Computed values

m-ZrO$_2$, As atom occupying an O lattice site (As$_\text{O}$), charge 0, spin 1/2, on the O site with 3 Zr at a mean 2.09 Å, about C1 symmetry, nucleus: O with 4 Zr at 2.18 to 2.27 Å, 2.81 Å from the atom with the most spin by DD-PBE0 on HSE06 geometries (remark: this charge is never the stable one) => isotropic ¹⁷O hyperfine coupling a -39.7 MHz, axial ¹⁷O hyperfine coupling b (A∥ = a + 2b) -9.97 MHz, quadrupole coupling eQVzz/h of ¹⁷O -0.56 MHz, net spin on the atom (in its Voronoi cell) 0.077 electrons
InGaZnO$_4$ [P2/m, #10], Ir atom occupying a Ga lattice site (Ir$_\text{Ga}$), Ga and Zn ordered in rows, charge +3, spin 1/2, about Cs symmetry, nucleus: O with 1 Ir at 1.92 Å and 3 In at 2.30 to 2.33 Å, 1.92 Å from the atom with the most spin by r2SCAN on HSE06 geometries (remark: in a test radical the isotropic part was over 25% off the all-electron value) => isotropic ¹⁷O hyperfine coupling a -13.3 MHz, axial ¹⁷O hyperfine coupling b (A∥ = a + 2b) -16.6 MHz
alpha-Al$_2$O$_3$ [R$\bar{3}$c, #167], Al vacancy (V$_\text{Al}$), charge -2, spin 1/2, about C1 symmetry, nucleus: O with 4 Al at 1.86 to 2.04 Å, 2.5 Å from the atom with the most spin by PBEsol on HSE06 geometries => isotropic ¹⁷O hyperfine coupling a -9.67 MHz, axial ¹⁷O hyperfine coupling b (A∥ = a + 2b) -20.6 MHz, net spin on the atom (in its Voronoi cell) 0.126 electrons
monoclinic HfO$_2$ [P2$_1$/c, #14], Y atom occupying a Hf lattice site (Y$_\text{Hf}$), charge 0, spin 1/2, about C1 symmetry, nucleus: O with 2 Hf at 2.14 to 2.16 Å and 1 Y at 2.37 Å, with the most spin by HSE (remark: a lower, rearranged state exists) => isotropic ¹⁷O hyperfine coupling a -43.9 MHz, axial ¹⁷O hyperfine coupling b (A∥ = a + 2b) -119 MHz, quadrupole coupling eQVzz/h of ¹⁷O -14.3 MHz, field-gradient asymmetry η 0.29, net spin on the atom (in its Voronoi cell) 0.798 electrons, net s spin on the atom (in its PAW sphere) 0.011 electrons
alpha-quartz SiO$_2$, complex formed by an Al atom occupying a Si lattice site and interstitial H (Al$_\text{Si}$–H$_\text{i}$), charge +1, spin 1/2, about C1 symmetry, nucleus: O with 2 Si at 1.60 to 1.63 Å, 2.54 Å from the atom with the most spin by DD-PBE0 on HSE06 geometries (remark: HSE06, which gave the structure, may spread the hole too far) => isotropic ¹⁷O hyperfine coupling a -15.2 MHz, axial ¹⁷O hyperfine coupling b (A∥ = a + 2b) -11.6 MHz, quadrupole coupling eQVzz/h of ¹⁷O -5.19 MHz, net spin on the atom (in its Voronoi cell) 0.060 electrons
Si, complex formed by substitutional Zn and interstitial O (Zn$_\text{Si}$–O$_\text{i}$), charge -1, spin 1/2, about Cs symmetry, nucleus: O with 2 Si at 1.63 Å, part of the defect, 1.63 Å from the atom with the most spin by DD-PBE0 on HSE06 geometries => isotropic ¹⁷O hyperfine coupling a -31.9 MHz, axial ¹⁷O hyperfine coupling b (A∥ = a + 2b) -5.48 MHz, quadrupole coupling eQVzz/h of ¹⁷O -5.14 MHz, net spin on the atom (in its Voronoi cell) 0.041 electrons
c-In$_2$O$_3$, Cr atom occupying an In lattice site (Cr$_\text{In}$), charge 0, spin 3/2, on the In site with 6 O at a mean 2.18 Å, about S6 symmetry, nucleus: O with 4 In at 2.13 to 2.22 Å, 4.09 Å from the atom with the most spin, mean of 6 alike by PBEsol on HSE06 geometries => isotropic ¹⁷O hyperfine coupling a -3.74 MHz, axial ¹⁷O hyperfine coupling b (A∥ = a + 2b) -0.19 MHz, quadrupole coupling eQVzz/h of ¹⁷O 1.29 MHz, net spin on the atom (in its Voronoi cell) 0.007 electrons
tetragonal SrTiO3 [I4/mcm], Mg on Ti's site, charge -1, spin 1/2, about C1 symmetry, nucleus: O with 1 Ti at 1.95 Å, 1 Mg at 2.10 Å and 2 Sr at 2.57 to 2.61 Å, with the most spin by PBEsol on HSE06 geometries (remark: this charge is never the stable one; some of the distortion may be the host's own) => isotropic ¹⁷O hyperfine coupling a -19.4 MHz, axial ¹⁷O hyperfine coupling b (A∥ = a + 2b) -56.2 MHz, quadrupole coupling eQVzz/h of ¹⁷O -6.10 MHz, net spin on the atom (in its Voronoi cell) 0.378 electrons
HfZrO$_4$ [Pc, #7], Fe atom occupying a Hf lattice site (Fe$_\text{Hf}$), polar orthorhombic phase, Hf and Zr in alternate (001) planes, charge -1, spin 5/2, about C1 symmetry, nucleus: O with 1 Fe at 1.97 Å, 1 Hf at 2.14 Å and 1 Zr at 2.14 Å, 1.97 Å from the atom with the most spin by DD-PBE0 on HSE06 geometries => isotropic ¹⁷O hyperfine coupling a -11.8 MHz, axial ¹⁷O hyperfine coupling b (A∥ = a + 2b) -2.17 MHz, quadrupole coupling eQVzz/h of ¹⁷O 2.20 MHz, net spin on the atom (in its Voronoi cell) 0.150 electrons
4H-SiC, complex formed by an O atom occupying a C lattice site and interstitial O (O$_\text{C}$–O$_\text{i}$), 4H polytype, charge +1, spin 1/2, on the hexagonal site of C, about Cs symmetry, nucleus: O with 1 C at 1.43 Å and 1 Si at 1.59 Å, part of the defect, 2.39 Å from the atom with the most spin by r2SCAN on HSE06 geometries (remark: this charge is never the stable one; in a test radical the isotropic part was over 25% off the all-electron value) => isotropic ¹⁷O hyperfine coupling a -36.5 MHz, axial ¹⁷O hyperfine coupling b (A∥ = a + 2b) -3.54 MHz
β-Ga$_2$O$_3$, complex formed by a Ge atom occupying a Ga lattice site and a Ga vacancy (Ge$_\text{Ga}$–V$_\text{Ga}$), charge -1, spin 1/2, on the Ga site with 4 O at a mean 1.84 Å and the Ga site with 4 O at a mean 1.84 Å, about Cs symmetry, nucleus: O with 4 Ga at 1.87 to 2.12 Å, 2.56 Å from the atom with the most spin, mean of 2 alike by r2SCAN on HSE06 geometries (remark: this charge is never the stable one; in a test radical the isotropic part was over 25% off the all-electron value) => isotropic ¹⁷O hyperfine coupling a -6.94 MHz, axial ¹⁷O hyperfine coupling b (A∥ = a + 2b) -8.40 MHz
rutile (TiO$_2$), Fe atom occupying a Ti lattice site (Fe$_\text{Ti}$), charge +2, spin 2, about Cs symmetry, nucleus: O with 3 Ti at 1.94 to 1.98 Å, 4.14 Å from the atom with the most spin, mean of 2 alike by PBEsol on HSE06 geometries => isotropic ¹⁷O hyperfine coupling a -0.58 MHz, axial ¹⁷O hyperfine coupling b (A∥ = a + 2b) -1.10 MHz, quadrupole coupling eQVzz/h of ¹⁷O 0.85 MHz, net spin on the atom (in its Voronoi cell) 0.025 electrons